Simulation summary

[MACE-MPA-0 (machine-learned potential)] Na2TlInCl4 in P2/m (remark: without LO-TO splitting): highest zone-center phonon = 155 cm-1
[PBEsol+SOC] VTe2 in R3m: density of states within about 0.2 eV of the Fermi level = 0.460 states/eV per atom, largest spin moment on one atom = 0.904 μB, largest orbital moment on one atom, in size = 0.003 μB
[r2SCAN meta-GGA] tetragonal BaMg₂AgIn in I4mm: density of states within about 0.2 eV of the Fermi level = 0.776 states/eV per atom, Drude plasma energy (mean over directions) = 4.704 eV, Drude plasma energy (in the basal plane) = 4.815 eV, Drude plasma energy (along c) = 4.472 eV, resistivity times mean free path, ρλ (mean over directions) = 13.10 10⁻¹⁶ Ω m², resistivity times mean free path, ρλ (in the basal plane) = 11.36 10⁻¹⁶ Ω m²
[PBEsol+D3(BJ)] trigonal BeCdSSe in P3m1: electron effective mass = 0.15 m_e
[MS-PBEl] hexagonal NdHI₂ in P6₃/mmc, +0.75% shear deformation between [112̄0] and [0001]: magnetic moment = 0.8 μB/atom
[WC] orthorhombic CaLaPdCu in Amm2: density of states within about 0.2 eV of the Fermi level = 0.712 states/eV per atom, mean Fermi velocity = 3.817 10⁵ m/s
[PET-MAD-S 1.6 (machine-learned potential)] tetragonal Ta₈Pd in I4/mmm: lowest optical phonon at the zone centre (negative if imaginary) = 74.53 cm⁻¹
[DFT (PBEsol)] scheelite SrWO4 in I41/a, +1.5% uniaxial strain along [110]: volume = 14 Å³/atom
[r²SCAN+rVV10] triclinic ordered Al₂Se₂.₅S₀.₅ in P1: formation energy = -1.0 eV/atom
[rVV10] monoclinic TaNb₂Se₆H₃ in Cm: bulk modulus = 53 GPa
[HSE06 hybrid DFT] monoclinic K₂CaHfS₄ in P2/m: density = 3.570 g/cm³, mean distance to the nearest neighbour = 2.749 Å, lattice constant a = 6.931 Å, lattice constant b = 3.917 Å, lattice constant c = 7.612 Å, β of the conventional cell = 107.0 °
[HSE06 hybrid DFT] Mg2SiO4 in Cmc21: computed band gap = 6.7 eV [experiment: Mg2SiO4 (forsterite, Pnma): band gap = 8.7 eV (300 K, normal-incidence specular reflectance)]
[DFT (PBEsol)] hexagonal SrHgSn in P6₃mc, uniaxially strained by +2% along [0001], zero transverse strain: lowest optical phonon at the zone centre (negative if imaginary) = 48.16 cm⁻¹
[r2SCAN meta-GGA] trigonal Al₆P₂AsSb₃ in P3m1 (remark: without LO-TO splitting): highest zone-center phonon = 440 cm-1
[DFT-LDA] Nb3Pd2 in I4/mmm, +3% biaxial strain in the (001) plane: density of states within about 0.2 eV of the Fermi level = 0.907 states/eV per atom
[AM05] Mg5S4Se in I4/mmm: formation energy = -1.3 eV/atom
[DFT (PBEsol)] tetragonal Cu₂GaAlSe₄ in I4̄: volume = 21 Å³/atom
[PBEsol+D3(BJ)] hexagonal Cu₂InGaO₄ in P6̄m2: computed smallest direct gap = 0.934 eV
[DFT (PBEsol)] tetragonal Ti₄IrRh in P4/mmm: elastic constant C33 = 264.2 GPa, elastic constant C44 = 115.3 GPa, Drude plasma energy (mean over directions) = 3.901 eV, Drude plasma energy (in the basal plane) = 4.173 eV, Drude plasma energy (along c) = 3.291 eV, resistivity times mean free path, ρλ (mean over directions) = 15.10 10⁻¹⁶ Ω m²
[DFT-LDA] rhombohedral H₄GeNCl₃ in R3, at 2 GPa: volume = 14 Å³/atom
[r²SCAN+D3(BJ)] monoclinic SnWMoS₆ in Cm: lattice constant a = 15.82 Å, lattice constant b = 3.292 Å, lattice constant c = 7.189 Å, density = 5.548 g/cm³, mean distance to the nearest neighbour = 2.433 Å, β of the conventional cell = 109.2 °
[DFT (PBEsol)] tetragonal SrZnSi₂N₄ in I4̄: formation energy = -1.0 eV/atom
[r²SCAN+rVV10] Ni2Cu2Al in I4/mmm, +2% biaxial strain in the (001) plane: density of states within about 0.2 eV of the Fermi level = 0.456 states/eV per atom, energy relative to the unstrained cell = 2.962 meV/atom, mean in-plane stress, positive in tension = 2.057 GPa
[HSE06 hybrid DFT] cubic KNaTa₂O₆ in Fm3̄m, biaxially strained by -4.5% in the (001) plane, cell otherwise fixed: mean distance to the nearest neighbour = 2.068 Å, shortest distance from Ta to its first shell of neighbours = 1.893 Å, longest distance from Ta to its first shell of neighbours = 1.982 Å
[DFT (PBEsol)] LiRhS2 in P-3m1, +1.5% shear strain between [0001] and [1-100]: energy relative to the unstrained cell = 0.346 meV/atom, shear stress = 0.481 GPa
[PBE0] tetragonal ScGaAlN₃ in I4mm, uniaxially strained by +1.6% along [001]: computed smallest direct gap = 2.760 eV
[rev-vdW-DF2] monoclinic aluminum antimonate (AlSbO₄) in P2/c (remark: doubtful: it includes the strain energy of another functional's geometry): formation energy = -2.3 eV/atom
[HISS] trigonal Ga₄NP₂Sb in P3m1: volume = 20 Å³/atom
[DFT (PBEsol)] tetragonal BeZn₂CdTe₄ in P4̄2m: static dielectric constant = 11
[PBEsol+D3] trigonal CaMg₅P₄ in P3̄m1: hole mass (harmonic mean over directions) = 0.301 m_e
[MS0] trigonal In₃Al₃P₂Sb₄ in P3m1: formation energy = -0.2 eV/atom
[r2SCAN meta-GGA] rhombohedral Sr₂RuGa in R3m, ε_biax = -1.5% in the (0001) plane: strain normal to the (0001) plane = 0.921 %